{"compound": "CaRuGa5", "space_group": "P4/mmm", "method": "DFT-r2SCAN", "wavelength of the reflectance dip [nm]": 490, "dip reflectivity R_dip [%]": 56}
{"compound": "tetragonal Sr2Pd3AgAs4", "space_group": "No. 115", "method": "DFT-r2SCAN", "wavelength of the reflectance dip [nm]": 440, "dip reflectivity R_dip [%]": 21}
{"compound": "tetragonal Sr3YMg4", "space_group": "No. 123", "method": "DFT-r2SCAN", "wavelength of the reflectance dip [nm]": 600, "dip reflectivity R_dip [%]": 50}
{"compound": "tetragonal SrCu2Sn2", "space_group": "No. 139", "method": "DFT-r2SCAN", "wavelength of the reflectance dip [nm]": 680, "dip reflectivity R_dip [%]": 35}
{"compound": "hexagonal Mg3Ru2PtSn3", "space_group": "No. 189", "method": "DFT-r2SCAN", "wavelength of the reflectance dip [nm]": 480, "dip reflectivity R_dip [%]": 40}
{"compound": "tetragonal La2Cu3AuAl4", "space_group": "No. 115", "method": "DFT-r2SCAN", "wavelength of the reflectance dip [nm]": 610, "dip reflectivity R_dip [%]": 49}
{"compound": "orthorhombic La2Ni5Zn5", "space_group": "No. 47", "method": "DFT-r2SCAN", "wavelength of the reflectance dip [nm]": 480, "dip reflectivity R_dip [%]": 49}
{"compound": "TiRh5P", "space_group": "P4/mmm", "method": "DFT-r2SCAN", "wavelength of the reflectance dip [nm]": 600, "dip reflectivity R_dip [%]": 53}
{"compound": "cubic HfNiCuZn", "space_group": "No. 216", "method": "DFT-r2SCAN", "wavelength of the reflectance dip [nm]": 450, "dip reflectivity R_dip [%]": 31}
{"compound": "inverse Heusler Mn2NiIn", "method": "DFT-r2SCAN", "wavelength of the reflectance dip [nm]": 560, "dip reflectivity R_dip [%]": 40}
{"compound": "tetragonal Hf3In4", "space_group": "No. 127", "method": "DFT-r2SCAN", "wavelength of the reflectance dip [nm]": 740, "dip reflectivity R_dip [%]": 54}
{"compound": "tetragonal CoNi2ZnN", "space_group": "No. 123", "method": "DFT-r2SCAN", "wavelength of the reflectance dip [nm]": 470, "dip reflectivity R_dip [%]": 35}